DFT results

When rutile-type TiO2 with 5 Hf substituted for Ti per 8 formula units (one quasi-random cell, stress-free, space group Imm2, the ideal rutile cell's axes a ≤ b) is calculated with r²SCAN+rVV10 (remark: not checked against measurements; the cell is polar, so this may be a frozen ferroelectric's response; undoped rutile TiO2 comes out much too soft; includes local shifts around the defects), the point-charge polarization with formal ionic charges is 9.5 μC/cm². We ran optB88-vdW//rev-vdW-DF2 on the reaction CHNH* → CNH* + H* on Si-terminated IrSi(011) (axes b < a < c) (remark: not checked against measurements) and found that its reaction energy E_rxn, non-interacting separate adsorbates is 0.48 eV. When the intrinsic stacking fault (ISF) on (111) in cadmium telluride (#216) (under 3% tensile strain along the plane's normal, counting the work against that constant stress, repeated every 43 Å) is calculated with HSE06 on r²SCAN geometries (remark: not checked against measurements), the calculated energy gap E_g of the pristine crystal (no fault) is 1.354 eV. We ran transition-state theory on HSE06-D3(BJ)//r²SCAN+rVV10 on the reaction O-H* + Ru(EtCp)2 → O-Ru(EtCp)* + EtCpH (Ru(EtCp)2 = bis(ethylcyclopentadienyl)ruthenium) at a full inhibitor layer of butyltrihydroxysilane (bound by Si(nBu)(OH)3 + H* → SiC4H11O2* + H2O; 2.8 per nm²), less one molecule per cell, on a-SiO2 with a surface OH coverage of 4.1 per nm² (1.45 nm² cell, gas at 10 Pa) (remark: not checked against measurements; an unconfirmed saddle; one patch of a glass that a learned potential made; the slab has a lower form; with estimated vibrations) and found that its E_a(from adsorbed state, 250 °C) in the Arrhenius rate law is 2.37 eV, its log10[k(250 °C)/s⁻¹] for the adsorbed precursor state reacting is -11.8, its common logarithm of the rate coefficient for the reverse process (per second) at 250 °C is 5.9 and its log10 of the reactive sticking probability at 250 °C is -20.5. When a lone Ir atom adsorbed on Cu(111) with both in-plane lattice constants expanded by 1.5% is calculated with r²SCAN+rVV10 (remark: this method missed its lab check on metal adatoms; functionals disagree on its spin), the adsorption energy relative to the free atom (negative = bound) is -4.220 eV. When an adatom of O on free-standing monolayer GeSe (puckered) is calculated with HSE06 (remark: the same atoms are lower as another defect; such sites, shapes and spins missed their lab check), the d(O–Ge) to the nearest neighbour at q = -2 is 1.81 Å, the O atom height h relative to the outer atomic plane of the sheet at charge -2 is 0.99 Å and the q_Bader(O), charge state -2 is -1.31 e. When polar orthorhombic (Pca21) HfO2 with Sr on 6.25% of the cation sites and compensating vacancies on 3.12% of the O sites, with the dopants filling adjacent cation planes in turn, normal to the polar phase's b axis (stress-free, Hf30Sr2O62 cell, single domain, axis 1 the long one and 3 along the polarization as counted from fluorite) is calculated with PBEsol (remark: not checked against measurements), the C11 is 325 GPa, the C22 is 348 GPa, the C33 is 365 GPa, the C23 is 121 GPa, the C13 is 101 GPa and the C12 is 127 GPa. We ran rev-vdW-DF2 with HSE06 band edges on Re on La's site in hexagonal La2O3 (P-3m1) (with the pure elements as reservoirs) (remark: not checked against measurements) and found that its formation energy (E_F = E_g/2) is 7.18 eV and its preferred defect charge q with the electron chemical potential at mid-gap is 2 e. We ran RPBE on rescaled r²SCAN geometries on a freestanding 0.45-nm-thick (112)-oriented thin film of niobium arsenide (#109) (4 atomic layers, unlike faces with the top one Nb-terminated) and found that its broadened density of states at the Fermi level (E_F in the band gap) is 0.0654 states/(eV atom). We ran r²SCAN+rVV10 on W-site Fe paired with a neighbouring Se vacancy in free-standing ML 2H-WSe2 and found that its favored charge state with the Fermi energy at the gap centre is 0.00 e. When CC(O)CC(C)O(ads) on Mo(321) is calculated with optB88-vdW//rev-vdW-DF2 (remark: the same calculation in rev-vdW-DF2 missed its lab check), the formation energy w.r.t. CH4(g) + H2O(g) + H2(g) is 4.47 eV. When the dissociative attachment process e + WH5 → H + WH4⁻ in the gas phase is calculated with CCSD(T)//ωB97X-D3(BJ) (remark: not checked against measurements), the thermodynamic threshold (T = 0 K) is 1.35 eV. We ran ωB97M-V with measured sublimation enthalpies and rev-vdW-DF2's formation energy of the solid on the reaction Co(CH2CHCH2)(CO)3(g) + 2 Al(CH3)2Cl(g) → CoAl(s) + Al(CH3)Cl2(g) + CH3CHCH2(g) + 3/2 C2H4(g) + 3 CO(g) + H2(g) (remark: this method missed its lab check) and found that its reaction enthalpy ΔH at T = 298 K is 0.14 eV. When an isolated neutral Al–Sn atom pair (lowest electronic state found, relative to the separate atoms) is calculated with scalar-relativistic MP2 (remark: not checked against measurements), the interaction energy ΔE_int at 1.2 Å is 46.02 eV, the interaction energy ΔE_int at 1.3 Å is 31.02 eV, the interaction energy ΔE_int at 1.4 Å is 21.07 eV, the interaction energy ΔE_int at 1.5 Å is 14.28 eV, the interaction energy ΔE_int at 1.6 Å is 9.541 eV and the interaction energy ΔE_int at 1.8 Å is 3.301 eV. When La-doped InGaZnO4 (R3m, 25% of In sites substituted, 3.1×10²¹ cm⁻³) (crystal with Ga and Zn in separate layers, periodic array of neutral dopants, at the undoped r2SCAN lattice, no spin-orbit coupling) is calculated with HSE06 on r²SCAN geometries (remark: not checked against measurements), the root-mean-square matrix element for electron scattering by dopants, multiplied by the cell volume, at wavevector transfer 1.12 Å⁻¹ and 2.69 eV from the band edge is 19 eV Å³. When [Cu(CH3S)(H2O)4]⁺(aq) (square pyramidal, doublet, ligand bound by 1 thiol S; ligand, in any protonation state: methanethiolate) is calculated with ωB97M-V/SMD//B3LYP-D4 with no outer waters, the q_IAO(Cu) is 1.25 e, the intrinsic atomic orbital charge on the methanethiolate ligand is -0.54 e, the mean IAO fragment charge per aquo ligand is 0.07 e, the IAO charge on the most positive H is 0.437 e and the spin density condensed to the copper atom is 0.62. We ran HSE06 ΔSCF on r²SCAN+rVV10 geometries on a Hf atom (bonded to H and 4 Br) of intact adsorbed HfBr4 on H-terminated Si0.5Ge0.5(100)-(2×1) (one H per dimer atom) (coverage 0.82 per nm²) (remark: not checked against measurements; one random arrangement of the alloy; less sure, as electrons probably drifted into a level that the hole pulls down; less sure for a transition metal in a compound) and found that its ΔBE(Hf 4f7/2) vs. gas-phase HfBr4 (reference Hf bonded to 4 Br) is -1.75 eV. We ran r²SCAN molecular dynamics on the O primary knock-on atom (PKA) in magnesia (#225) (bonded to 6 Mg, 184-atom cell at 0 K, kicked along [-0.73 -0.14 -1], 37° from pointing at a bonded neighbour, on a line that passes 0.6 Å from the O atom 2.9 Å ahead) (remark: this method missed its lab check in oxides; from the kinematics of one head-on collision with a free atom) and found that its lowest H ion impact energy that can deliver the threshold recoil for any residual damage is 117 eV, its lowest He ion impact energy that can deliver the threshold recoil for any residual damage is 40.6 eV, its lowest B ion impact energy that can deliver the threshold recoil for any residual damage is 27.0 eV, its lowest F ion impact energy that can deliver the threshold recoil for any residual damage is 26.2 eV, its lowest Ar ion impact energy that can deliver the threshold recoil for any residual damage is 31.8 eV and its lowest As ion impact energy that can deliver the threshold recoil for any residual damage is 44.8 eV. When a Zn atom (neighbours O at 1.95, 2.00, 2.01 and 2.02 Å; nearest metal Ga at 2.84 Å; 4.79 Å from the defect) at an O vacancy (charge +1; the missing O was bonded to 1 Ga and 2 Zn; nearest metals Ga at 1.7 Å, Zn at 1.9 Å, Zn at 2.3 Å, Zn at 3.3 Å and Zn at 3.6 Å) in amorphous Ga-Zn mixed oxide with a molar Ga-to-Zn ratio of 1:5 is calculated with HSE06 on r²SCAN geometries (remark: a learned potential made the glass; the structure isn't a minimum in HSE06; this form is never the stable one in HSE06), the integrated s spin density within the atom's PAW sphere is 0.002 electrons, the p spin population ρ_p inside the atom's PAW sphere is 0.002 electrons and the on-site d spin population (PAW sphere) is 0.002 electrons. We ran HSE06+rVV10 on r²SCAN+rVV10 geometries on single Cu atom on Se-deficient freestanding monolayer InSe, one Se atom removed from the top surface (remark: the same calculation in r2SCAN+rVV10 missed its lab check) and found that its adsorption energy at the most stable site, relative to the isolated atom (positive = bound) is 2.64 eV, its penetration transition-state energy vs. free atom is -1.53 eV, its energy at the most stable site relative to an adatom on the pristine sheet is -1.50 eV and its energy difference between the penetration transition state and an adatom on the pristine sheet, positive if the transition state is higher is -0.39 eV. We ran r²SCAN ΔSCF on r²SCAN+rVV10 geometries on a Ru atom (in C8H8O2Ru; bonded to 6 C, and to N of the surface) of the adsorbed product of the step Ru(chd)(CO)3 → Ru(chd)(CO)2* + CO (chd = 1,3-cyclohexadiene) on β-Si3N4(0001) with 6.0 NH2 and 6.0 NH per nm² (coverage 0.67 per nm²) (remark: not checked against measurements; the product may have lower forms; less sure for a transition metal in a compound) and found that its core-level Ru 3d5/2 binding-energy shift (relative to Ru bonded to 7 C in gaseous Ru(chd)(CO)3) is -2.41 eV, its initial-state part of the Ru 3d5/2 shift (relative to Ru bonded to 7 C in gaseous Ru(chd)(CO)3) is -1.61 eV and its final-state (screening) part of the Ru 3d5/2 shift (relative to Ru bonded to 7 C in gaseous Ru(chd)(CO)3) is -0.80 eV. When one Br atom on a free-standing trigonal prismatic (1H) WS2 monolayer with one top-plane S atom removed (at the transition state for passing through) is calculated with HSE06-D3(BJ) on r²SCAN+rVV10 geometries (remark: bonds of the sheet break open), the magnetic moment from the integrated net spin density is 1 μB and the calculated gap between the highest occupied and lowest unoccupied states at Γ for a sheet supercell of 80 atoms is 0.82 eV. When an O atom (bonded to 1 In, 1 Ga and 1 Zn; 2.80 Å from the defect) at an O vacancy (charge +2; the missing O was bonded to 1 In and 3 Zn; nearest metals Zn at 2.2 Å, In at 2.2 Å, Zn at 2.4 Å, Zn at 2.5 Å and Zn at 3.3 Å) in amorphous InGaZnO4 is calculated with LAK on r²SCAN geometries (remark: such values missed their lab check; a learned potential made the glass), the ¹⁷O quadrupolar coupling constant C_Q is 5.57 MHz. When the etch step *WF2 + *F → WF3(g) (the W is an adatom, and takes F from the terrace) on W(110) with 3.5 F/nm² on the terrace (1.13 nm² cell) is calculated with transition-state theory on r²SCAN+rVV10 (remark: not checked against measurements; a higher saddle may lie on the way; a lower path may exist; the products lie above the transition state), the log10 of the barrier-crossing rate constant in s⁻¹ at 25 °C is -5.8, the log10 of the barrier-crossing rate constant in s⁻¹ at 250 °C is 2.3 and the log10 of the barrier-crossing rate constant in s⁻¹ at 600 °C is 6.6. We ran CCSD(T)//PBE0-D3(BJ) on the gas-phase reaction CoCl2(NCMe) → CoCl2 + MeCN (NCMe: acetonitrile) and found that its DH_298 (bond dissociation enthalpy) is 82.5 kJ mol⁻¹. When the etch step (*Ge)(*GeH)2GeF + HF(g) → (*Ge)(*GeH)GeF2 + *GeH2 (HF breaking the Ge-Ge chain bond) on Ge(110), with one H on each top Ge atom (1.36 nm² cell) is calculated with HSE06-D3(BJ)//r²SCAN+rVV10 (remark: r2SCAN+rVV10 missed its lab check on barriers), the activation energy E_a with respect to the adsorbed reactant state is 2.22 eV, the transition-state energy relative to the separated reactants is 1.81 eV and the backward activation energy E_a,b is 1.25 eV. We ran B2GP-PLYP-D3(BJ)//ωB97X-D3(BJ) on the dissociative attachment process e + NbFCl3 → Cl + NbFCl2⁻ in the gas phase (remark: not checked against measurements) and found that its thermodynamic threshold (T = 0 K) is 2.43 eV. When an O atom (bonded to 3 Ga at 1.86 to 1.91 Å) in amorphous In-Ga oxide (In:Ga = 1:5) (defect-free, quenched sample 1) is calculated with r2SCAN (remark: such values missed their lab check; a learned potential made the glass), the ¹⁷O quadrupolar coupling constant C_Q is 4.53 MHz and the electric field gradient asymmetry parameter is 0.49. When (Al, Ta) co-doped rutile TiO2 with 1 Al and 1 Ta on Ti sites in 8 formula units (lowest arrangement found, stress-free, space group Cm, the ideal rutile cell's axes a ≤ b, single domain at 0 K and fixed strain) is calculated with LDA (remark: the same calculation in r2SCAN+rVV10 missed its lab check; the cell is polar, so this may be a frozen ferroelectric's response; undoped rutile TiO2 comes out much too soft), the mean static relative permittivity is 106, the a-axis static dielectric constant is 112, the ε_b(0) is 112 and the ε_c(0) is 92.8. When NH3 adsorbed on bare Ru(0001) (1.01 nm² cell) is calculated with r²SCAN+rVV10, the E_ads of the molecule (negative = bound) is -1.30 eV. We ran PBEsol + dilute-defect thermodynamics on the Ta self-interstitial in ditantalum silicide (#140) (having pushed one Si off its site) (remark: not checked against measurements) and found that its low-temperature effective formation energy at exact stoichiometry is 7.36 eV. We ran r²SCAN+rVV10 on layered hexagonal GaN doped with 8.33 cat% B, held flat (clamped to the wurtzite phase's (0001) plane at +3% biaxial strain, one quasi-random Ga44B4N48 cell) (remark: the same calculation in HSE06 missed its lab check) and found that its calculated band gap (counting any defect levels) is 2.30 eV.